Computed values

At the r2SCAN+rVV10 level, the reaction SiH4(g) → SiH3* + H* (dissociative adsorption) at two bonded surface atoms (bare Ge and bare Ge) on H/Ge(110) surface, H-covered everywhere but the reaction site (surface cell area 1.36 nm²) shows a zero-point energy correction to the activation energy from the adsorbed state of -0.02 eV, a ZPE correction to the apparent activation barrier, measured from the separated reactants of 0.01 eV, a ZPE(adsorbed state before reaction) − ZPE(separated reactants) of 0.03 eV and a zero-point energy correction to the reaction energy from the separated reactants to the product of 0.05 eV. At the LC-ωPBE-D3(BJ)/SMD//B3LYP-D4 level, the aqueous cleavage of the Si-N bond of Si(NH2)3-NHSiH3 (a cluster model of silicon nitride) by water (helped by NH4⁺) (1 M etchant, 3 more waters treated explicitly, associative channel) (remark: this method missed its lab check; the change with temperature is unreliable; probably overstates the barrier, as another protonated group would leave first; ωB97M-V's Si-N barriers are far below those from measured etch rates) shows a base-10 logarithm of the per-bond Eyring rate in s⁻¹ at 80 °C and an etchant concentration of 1 mol L⁻¹ of 5.1.